Calculated properties

amorphous multicomponent oxide with In, Ga and Zn cations in a mole ratio of 1:4:1, Zn atom (bonded to 4 O; 3.89 Å from the defect) at an O vacancy (charge +2; the missing O was bonded to 1 In and 2 Ga; nearest metals Ga at 2.6 Å, In at 2.6 Å, Ga at 2.8 Å, Ga at 3.0 Å and Ga at 3.2 Å)
functional: LAK on r2SCAN geometries
remark: such values missed their lab check; a learned potential made the glass
C_Q (e²qQ/h) of ⁶⁷Zn: 29.9 MHz

amorphous gallium zinc oxide with an atomic Ga:Zn ratio of 1:2, Zn atom (bonded to 4 O; 3.46 Å from the defect) at interstitial H (charge +1; as a hydroxyl; nearest metals Zn at 2.3 Å, Zn at 2.4 Å, Ga at 2.5 Å, Zn at 2.5 Å and Zn at 2.5 Å)
functional: r2SCAN
remark: such values missed their lab check; a learned potential made the glass
C_Q (e²qQ/h) of ⁶⁷Zn: 5.6 MHz
asymmetry parameter η of the electric field gradient tensor: 0.80

amorphous multicomponent oxide with In, Ga and Zn cations in a mole ratio of 1:1:4, Zn atom (neighbours O at 2.07, 2.10, 2.13 and 2.27 Å; H at 1.67 Å; nearest metal In at 2.80 Å; 1.67 Å from the defect) at an O vacancy with one H 4.2 Å away (charge -1; as H on metal; the missing O was bonded to 1 In and 3 Zn; the metals nearest to the vacant site are Ga at 1.5 Å, In at 1.8 Å, Zn at 2.5 Å, Zn at 2.6 Å and Zn at 3.3 Å)
functional: HSE06 on r2SCAN geometries
remark: such values missed their lab check; a learned potential made the glass; metals trap two of the electrons, and in HSE06 such forms are almost never as stable as charge +1
C_Q (e²qQ/h) of ⁶⁷Zn: -17.7 MHz
asymmetry parameter η of the electric field gradient tensor: 0.74

amorphous gallium zinc oxide with an atomic Ga:Zn ratio of 1:5, Zn atom (bonded to 4 O; 3.79 Å from the defect) at an O vacancy holding one H (charge -1; as H on metal; the missing O was bonded to 4 Zn; nearest metals Zn at 1.9 Å, Zn at 2.0 Å, Zn at 2.1 Å, Zn at 2.2 Å and Zn at 3.4 Å)
functional: HSE06 on r2SCAN geometries
remark: such values missed their lab check; a learned potential made the glass; it may ionize in a larger cell; metals trap two of the electrons, and in HSE06 such forms are almost never as stable as charge +1
C_Q (e²qQ/h) of ⁶⁷Zn: -10.8 MHz

amorphous multicomponent oxide with In, Ga and Zn cations in a mole ratio of 3:2:1, Zn atom (bonded to 5 O; 3.54 Å from the defect) at an O vacancy holding one H (charge +1; as H on metal; the missing O was bonded to 1 In and 2 Ga; nearest metals Ga at 1.7 Å, Ga at 2.1 Å, In at 2.5 Å, Ga at 3.0 Å and Zn at 3.6 Å)
functional: HSE06 on r2SCAN geometries
remark: such values missed their lab check; a learned potential made the glass
C_Q (e²qQ/h) of ⁶⁷Zn: 26.1 MHz

amorphous multicomponent oxide with In, Ga and Zn cations in a mole ratio of 1:3:6, Zn atom (bonded to 4 O; 3.89 Å from the defect) at interstitial H (charge -1; as H on metal; nearest metals Zn at 1.7 Å, Zn at 1.8 Å, Zn at 1.9 Å, Zn at 2.4 Å and Ga at 3.1 Å)
functional: HSE06 on r2SCAN geometries
remark: such values missed their lab check; a learned potential made the glass; usually not the lowest form at this charge; includes a lasting rearrangement of the glass
C_Q (e²qQ/h) of ⁶⁷Zn: -16.7 MHz

amorphous Ga-Zn oxide (Ga:Zn = 1:1), Zn atom (bonded to 4 O; 2.43 Å from the defect) at interstitial H (charge -1; as a hydroxyl; nearest metals Zn at 2.4 Å, Ga at 2.5 Å, Ga at 2.6 Å, Zn at 2.7 Å and Ga at 3.0 Å)
functional: r2SCAN
remark: such values missed their lab check; a learned potential made the glass; metals trap two of the electrons; includes a lasting rearrangement of the glass
C_Q (e²qQ/h) of ⁶⁷Zn: -22.5 MHz
asymmetry parameter η of the electric field gradient tensor: 0.76

amorphous indium zinc oxide with an atomic In:Zn ratio of 1:2, Zn atom (bonded to 4 O; 3.78 Å from the defect) at two interstitial H from a split H2 (charge 0; as one H on metal and a hydroxyl; the metals nearest to either H are Zn at 1.6 Å, Zn at 2.4 Å, Zn at 2.4 Å, Zn at 2.5 Å and In at 2.6 Å)
functional: LAK on r2SCAN geometries
remark: such values missed their lab check; a learned potential made the glass
C_Q (e²qQ/h) of ⁶⁷Zn: 37.4 MHz

amorphous multicomponent oxide with In, Ga and Zn cations in a mole ratio of 5:1:6, Zn atom (bonded to 4 O; 3.38 Å from the defect) at an O vacancy holding one H (charge -1; as H on metal; the missing O was bonded to 3 In and 1 Ga; nearest metals In at 2.2 Å, In at 2.6 Å, Ga at 2.7 Å, In at 2.8 Å and In at 3.3 Å)
functional: HSE06 on r2SCAN geometries
remark: such values missed their lab check; a learned potential made the glass; it may ionize in a larger cell; metals trap two of the electrons, and in HSE06 such forms are almost never as stable as charge +1
C_Q (e²qQ/h) of ⁶⁷Zn: 19.4 MHz

amorphous multicomponent oxide with In, Ga and Zn cations in a mole ratio of 2:1:3, Zn atom (bonded to 4 O; 3.96 Å from the defect) at interstitial H (charge +1; as a hydroxyl; nearest metals In at 2.7 Å, In at 2.8 Å, Zn at 2.8 Å, Zn at 2.8 Å and Ga at 3.1 Å)
functional: LAK on r2SCAN geometries
remark: such values missed their lab check; a learned potential made the glass; includes a lasting rearrangement of the glass
C_Q (e²qQ/h) of ⁶⁷Zn: 17.4 MHz

amorphous indium zinc oxide with an atomic In:Zn ratio of 2:1, Zn atom (bonded to 4 O; to 5 O without the defect; 3.70 Å from the defect) at an O vacancy (charge 0; the missing O was bonded to 4 In; nearest metals In at 1.4 Å, In at 2.0 Å, In at 2.4 Å, In at 2.8 Å and Zn at 3.7 Å)
functional: LAK on r2SCAN geometries
remark: such values missed their lab check; a learned potential made the glass
C_Q (e²qQ/h) of ⁶⁷Zn: 32.6 MHz

amorphous In-Ga-Zn oxide (In:Ga:Zn = 10:1:1), Zn atom (bonded to 4 O; 3.83 Å from the defect) at interstitial H (charge -1; as H on metal; nearest metals In at 1.9 Å, In at 2.0 Å, Zn at 2.5 Å, In at 3.0 Å and In at 3.6 Å)
functional: LAK on r2SCAN geometries
remark: such values missed their lab check; a learned potential made the glass; usually not the lowest form at this charge
C_Q (e²qQ/h) of ⁶⁷Zn: 20.1 MHz

amorphous multicomponent oxide with In, Ga and Zn cations in a mole ratio of 2:1:2, Zn atom (bonded to 5 O; 3.93 Å from the defect) at interstitial H (charge -1; as H on metal; nearest metals Zn at 1.6 Å, In at 2.1 Å, In at 2.6 Å, In at 3.0 Å and In at 3.4 Å)
functional: LAK on r2SCAN geometries
remark: such values missed their lab check; a learned potential made the glass; usually not the lowest form at this charge
C_Q (e²qQ/h) of ⁶⁷Zn: -25.4 MHz

amorphous multicomponent oxide with In, Ga and Zn cations in a mole ratio of 2:1:1, Zn atom (bonded to 4 O; 3.54 Å from the defect) at an O vacancy (charge 0; the missing O was bonded to 3 In and 1 Zn; nearest metals Zn at 1.5 Å, In at 2.1 Å, In at 2.1 Å, In at 2.6 Å and In at 3.5 Å)
functional: LAK on r2SCAN geometries
remark: such values missed their lab check; a learned potential made the glass; it may ionize in a larger cell; the sign means little, as η is near 1
C_Q (e²qQ/h) of ⁶⁷Zn: -15.1 MHz

amorphous gallium zinc oxide with an atomic Ga:Zn ratio of 2:1, Zn atom (bonded to 5 O; to 6 O without the defect; 3.72 Å from the defect) at interstitial H (charge -1; as a hydroxyl; nearest metals Ga at 2.5 Å, Zn at 2.5 Å, Zn at 2.5 Å, Zn at 2.6 Å and Ga at 2.7 Å)
functional: HSE06 on r2SCAN geometries
remark: such values missed their lab check; a learned potential made the glass; metals trap two of the electrons; includes a lasting rearrangement of the glass
C_Q (e²qQ/h) of ⁶⁷Zn: 23.6 MHz

reduced-density amorphous InGaZnO4 (ρ = 5.53 g cm⁻³), Zn atom (bonded to 3 O; 3.89 Å from the defect) at an O vacancy holding one H (charge -1; as H on metal; the missing O was bonded to 1 Ga and 2 Zn; nearest metals Zn at 1.2 Å, Zn at 1.8 Å, Ga at 1.9 Å, Zn at 3.3 Å and Ga at 3.8 Å)
functional: LAK on r2SCAN geometries
remark: such values missed their lab check; a learned potential made the glass; it may ionize in a larger cell; metals trap two of the electrons, and in HSE06 such forms are almost never as stable as charge +1
C_Q (e²qQ/h) of ⁶⁷Zn: 55.0 MHz

amorphous multicomponent oxide with In, Ga and Zn cations in a mole ratio of 2:3:1, Zn atom (bonded to 5 O; 3.63 Å from the defect) at interstitial H (charge +1; as a hydroxyl; nearest metals Ga at 2.6 Å, Zn at 2.6 Å, In at 2.7 Å, In at 2.7 Å and In at 2.7 Å)
functional: HSE06 on r2SCAN geometries
remark: such values missed their lab check; a learned potential made the glass; the structure isn't a minimum in HSE06; includes a lasting rearrangement of the glass
C_Q (e²qQ/h) of ⁶⁷Zn: -39.1 MHz

amorphous In-Zn oxide (In:Zn = 1:3), Zn atom (bonded to 4 O at 1.95 to 1.99 Å), defect-free, quenched sample 6
functional: r2SCAN with semicore states
remark: such values missed their lab check; a learned potential made the glass; the sign means little, as η is near 1
C_Q (e²qQ/h) of ⁶⁷Zn: -11.8 MHz

amorphous multicomponent oxide with In, Ga and Zn cations in a mole ratio of 3:1:2, Zn atom (bonded to 3 O; to 4 O without the defect; 2.76 Å from the defect) at an O vacancy holding two H (charge 0; as two H on metals; the missing O was bonded to 2 In, 1 Ga and 1 Zn; nearest metals In at 2.0 Å, In at 2.2 Å, Ga at 2.3 Å, Zn at 2.8 Å and Ga at 3.3 Å)
functional: LAK on r2SCAN geometries
remark: such values missed their lab check; a learned potential made the glass; includes a lasting rearrangement of the glass
C_Q (e²qQ/h) of ⁶⁷Zn: 49.1 MHz

amorphous multicomponent oxide with In, Ga and Zn cations in a mole ratio of 1:1:2, Zn atom (bonded to 5 O at 2.02 to 2.31 Å), pristine structure from quench run 8
functional: LAK on r2SCAN geometries
remark: such values missed their lab check; a learned potential made the glass
C_Q (e²qQ/h) of ⁶⁷Zn: 23.2 MHz

amorphous In-Ga-Zn oxide (In:Ga:Zn = 4:1:1), Zn atom (bonded to 5 O; 2.97 Å from the defect) at interstitial H (charge -1; as H on metal; nearest metals In at 1.8 Å, In at 2.1 Å, Zn at 3.0 Å, In at 3.1 Å and In at 3.4 Å)
functional: r2SCAN
remark: such values missed their lab check; a learned potential made the glass; usually not the lowest form at this charge
C_Q (e²qQ/h) of ⁶⁷Zn: 20.7 MHz
asymmetry parameter η of the electric field gradient tensor: 0.87

amorphous indium zinc oxide with an atomic In:Zn ratio of 1:5, Zn atom (bonded to 4 O; 2.41 Å from the defect) at an O vacancy (charge +2; the missing O was bonded to 4 Zn; nearest metals Zn at 2.1 Å, Zn at 2.4 Å, Zn at 2.5 Å, Zn at 3.1 Å and Zn at 3.2 Å)
functional: HSE06 on r2SCAN geometries
remark: such values missed their lab check; a learned potential made the glass; includes a lasting rearrangement of the glass
C_Q (e²qQ/h) of ⁶⁷Zn: 40.9 MHz

amorphous multicomponent oxide with In, Ga and Zn cations in a mole ratio of 1:2:1, Zn atom (bonded to 5 O at 1.93 to 2.48 Å), pristine structure from quench run 6
functional: r2SCAN with semicore states
remark: such values missed their lab check; a learned potential made the glass
C_Q (e²qQ/h) of ⁶⁷Zn: -15.6 MHz

amorphous multicomponent oxide with In, Ga and Zn cations in a mole ratio of 3:1:1, Zn atom (bonded to 5 O; 3.82 Å from the defect) at an O vacancy (charge +2; the missing O was bonded to 2 In and 2 Zn; nearest metals In at 2.0 Å, In at 2.2 Å, Zn at 2.6 Å, Zn at 2.9 Å and Zn at 3.1 Å)
functional: r2SCAN
remark: such values missed their lab check; a learned potential made the glass; includes a lasting rearrangement of the glass; the sign means little, as η is near 1
C_Q (e²qQ/h) of ⁶⁷Zn: 13.8 MHz
asymmetry parameter η of the electric field gradient tensor: 0.93

amorphous In-Ga-Zn oxide (In:Ga:Zn = 5:1:3), Zn atom (neighbours O at 1.95, 1.95 and 2.03 Å; H at 1.63 Å; nearest metal Zn at 2.70 Å; 1.63 Å from the defect) at an O vacancy holding one H (charge +1; as H on metal; the missing O was bonded to 2 In and 2 Zn; nearest metals Zn at 1.9 Å, Zn at 2.0 Å, In at 2.2 Å, In at 2.4 Å and Ga at 3.3 Å)
functional: HSE06 on r2SCAN geometries
remark: such values missed their lab check; a learned potential made the glass
C_Q (e²qQ/h) of ⁶⁷Zn: -18.2 MHz
asymmetry parameter η of the electric field gradient tensor: 0.60